crystal; system; theory; remark; result
CH₂CH adsorbed on CH-precovered Rh(111) with 4.0 CH per nm²; 1.01 nm² cell; rev-vdW-DF2; -; "net Bader charge on the adsorbate -0.19 e; work function change on adsorption -0.23 eV; highest harmonic wavenumber of the adsorbate 2978 cm-1"
BC adsorbed on Ru(10-15); -; rev-vdW-DF2; -; "net Bader charge on the adsorbate -0.60 e; work function change on adsorption (one adsorbate per 1.35 nm²) 0.11 eV; highest harmonic wavenumber of the adsorbate 1210 cm-1"
BHOC(CH₃)(CHC(CH₃)(O)) on the (111) surface of iridium; -; rev-vdW-DF2; some starts fell apart, so it may be short-lived; "net Bader charge on the adsorbate -0.06 e; work function change on adsorption (one adsorbate per 1.03 nm²) -0.98 eV; highest harmonic wavenumber of the adsorbate 3057 cm-1"
atomic F adsorbed on W(110), with half a layer of O in threefold hollows (2×1); coverage 0.88 per nm²; r2SCAN+rVV10; -; "net Bader charge on the adsorbate -0.70 e; work function change on adsorption 0.17 eV; magnitude of the adsorbate's Hirshfeld spin moment 0.00 μB"
AlCl₃ adsorbate on Cl-modified α-cristobalite SiO₂(101) (Cl: 4.9 nm⁻²); coverage 0.61 per nm², intact; r2SCAN+rVV10; -; "net Bader charge on the adsorbate 0.00 e; vacuum level shift on adsorption 0.51 eV"
(3-aminopropyl)triethoxysilane adsorbed on bare RuO2(110); coverage 0.85 per nm², intact; r2SCAN+rVV10; "the slab's magnetism is unchecked; the slab's magnetism is probably much exaggerated; at best metastable, as a reacted form is lower in r2SCAN+rVV10"; "net Bader charge on the adsorbate 0.39 e; work function change on adsorption -1.45 eV; magnitude of the adsorbate's Hirshfeld spin moment 0.01 μB"
SiCl2N(CH3)2 adsorbed on Si-terminated TaSi2(10-12); -; rev-vdW-DF2; -; "net Bader charge on the adsorbate -0.58 e; work function change on adsorption (one adsorbate per 1.53 nm²) -0.26 eV; highest harmonic wavenumber of the adsorbate 3056 cm-1"
CH₃CC on Al-terminated θ-CuAl₂(001); -; rev-vdW-DF2; the surface itself rearranges; "net Bader charge on the adsorbate -2.41 e; work function change on adsorption (one adsorbate per 1.46 nm²) -0.08 eV; highest harmonic wavenumber of the adsorbate 2980 cm-1"
CHCHCH adsorption on Ni-terminated δ-Ni₂Si(100), axes ordered b < a < c; -; rev-vdW-DF2; -; "net Bader charge on the adsorbate -1.11 e; work function change on adsorption (one adsorbate per 1.05 nm²) -0.37 eV; highest harmonic wavenumber of the adsorbate 3015 cm-1"
CNH₂ adspecies on the Al termination of Al₃Ti(110); -; rev-vdW-DF2; -; "net Bader charge on the adsorbate -1.99 e; work function change on adsorption (one adsorbate per 1.4 nm²) -0.38 eV; highest harmonic wavenumber of the adsorbate 3341 cm-1"
HfCl₄-adsorbed hydroxylated m-HfO₂ (1̄11) surface, 2.3 bridging and 2.3 terminal OH groups/nm²; coverage 0.76 per nm², intact; r2SCAN+rVV10; "partly dissociated, with a bond stretched by over 18%; at best metastable, as a reacted form is lower in r2SCAN+rVV10; a bond of the surface opens"; "net Bader charge on the adsorbate -0.10 e; vacuum level shift on adsorption 1.01 eV"
ScCp adsorbed on Al/Sc-terminated Al3Sc(111) precovered with 13.8 Al per nm²; 1.16 nm² cell; rev-vdW-DF2; -; "net Bader charge on the adsorbate 0.83 e; work function change on adsorption -0.39 eV; highest harmonic wavenumber of the adsorbate 3143 cm-1"
OH on unpassivated CoSi₂(111), Si-Co-Si trilayer-terminated; coverage 0.91 per nm², intact; r2SCAN+rVV10; -; "net Bader charge on the adsorbate -0.77 e; work function change on adsorption -0.30 eV; magnitude of the adsorbate's Hirshfeld spin moment 0.00 μB"
octafluorocyclobutane adsorbed on β-Si3N4(0001) with 6.0 NH2 and 6.0 NH per nm²; coverage 0.67 per nm², intact; r2SCAN+rVV10; -; "net Bader charge on the adsorbate -0.07 e; vacuum level shift on adsorption 0.19 eV"
Si₂(ads) on Mo(321); -; rev-vdW-DF2; an adsorbate's atoms are at most weakly bonded to each other; "net Bader charge on the adsorbate -0.70 e; work function change on adsorption (one adsorbate per 1.11 nm²) 0.15 eV; highest harmonic wavenumber of the adsorbate 277 cm-1"
SiH3 adsorbed on Si-terminated NiSi2(111) precovered with 3.3 acac per nm²; 1.54 nm² cell, acac: acetylacetonate; rev-vdW-DF2; -; "net Bader charge on the adsorbate -0.08 e; work function change on adsorption -0.23 eV; highest harmonic wavenumber of the adsorbate 2197 cm-1"
CH3CH adsorbed on Ni(111); -; rev-vdW-DF2; -; "net Bader charge on the adsorbate -0.30 e; work function change on adsorption (one adsorbate per 0.85 nm²) -0.58 eV; highest harmonic wavenumber of the adsorbate 3008 cm-1"
adsorbed Rh(CH₂CHCH₂)₂(CH₂CHCH) on the Si-terminated (011) surface of MnP-type RhSi (axis convention b < a < c); -; rev-vdW-DF2; -; "net Bader charge on the adsorbate -2.44 e; work function change on adsorption (one adsorbate per 1.58 nm²) -0.55 eV; highest harmonic wavenumber of the adsorbate 3090 cm-1"
SiClF adsorbed on Si-terminated tetragonal WSi2(112); -; rev-vdW-DF2; -; "net Bader charge on the adsorbate -0.06 e; work function change on adsorption (one adsorbate per 1.24 nm²) 0.31 eV; highest harmonic wavenumber of the adsorbate 815 cm-1"
AlH(CH₂CHCH₂) adsorbate on the Al/Ni-terminated NiAl(110) facet; -; rev-vdW-DF2; -; "net Bader charge on the adsorbate 0.56 e; work function change on adsorption (one adsorbate per 0.94 nm²) -0.51 eV; highest harmonic wavenumber of the adsorbate 3131 cm-1"
NbCp2 adsorbed on Si-terminated NbSi2(10-12); -; rev-vdW-DF2; -; "net Bader charge on the adsorbate -0.22 e; work function change on adsorption (one adsorbate per 2.05 nm²) -0.78 eV; highest harmonic wavenumber of the adsorbate 3154 cm-1"
SiH₂Cl₂ adsorbed on the clean Al(111) surface; coverage 0.91 per nm², intact; r2SCAN+rVV10; "partly dissociated, with a bond stretched by over 18%; at best metastable, as a reacted form is lower in r2SCAN+rVV10; some Bader basins are ill defined"; net Bader charge on the adsorbate -1.60 e
SiCl₄ on H-precovered Co(0001) at one monolayer, H in fcc hollows; coverage 1.19 per nm², intact; r2SCAN+rVV10; -; "net Bader charge on the adsorbate -0.01 e; work function change on adsorption -0.08 eV; magnitude of the adsorbate's Hirshfeld spin moment 0.00 μB"
SiPh(OMe)3 adsorbed on 4H-SiC(0001), with one OH on each top Si atom; coverage 0.56 per nm², intact; r2SCAN+rVV10; an idealized termination; "net Bader charge on the adsorbate 0.06 e; vacuum level shift on adsorption -0.46 eV"